Computed values

When the (001) surface of Ca2RhF8 [C2/m] (8.5 Å film) is calculated with DFT (PBEsol), the ionization potential (IP) is 6.08 eV.